[LDA on rescaled PBEsol geometries] Ru (P63/mmc), (10-12) surface, unreconstructed, terrace ending in a close pair of planes, vicinal to (10-11), lowest-energy edge termination in PBEsol, whose least coordinated atom is Ru with 7 neighbours (remark: not checked against measurements): work function = 4.94 eV; vs lab value: Ru (hcp, P63/mmc): work function 4.71 eV (298 K)
[PBEsol] Cu (Fm-3m), (557) surface, unreconstructed, vicinal to (111) (remark: not checked against measurements): work function = 4.77 eV; vs lab value: Cu (fcc, Fm-3m): work function 4.65 eV (polycrystal, photoelectric)
[RPBE on rescaled PBEsol geometries] cubic Mo (Im-3m), (5 5 -2)-oriented surface, non-reconstructed, misoriented from the (110) plane (remark: not checked against measurements): work function = 3.96 eV
[PBEsol] CoSi2(375), CaF2 type, unreconstructed, vicinal of (111), intact Si-Co-Si terrace layer, 3rd lowest-energy edge (PBEsol, midpoint μ), min. CN = 4 at Co, ΔN_Si = −1 per period vs. bulk + terraces (remark: not checked against measurements): work function = 4.70 eV